DFT results

TaRu2Rh in #123, neutral Rh antisite on the Ru site, relative to the pure elements, supercell of 32 atoms by MACE-MPA-0 (machine-learned potential) -> defect formation energy -0.59 eV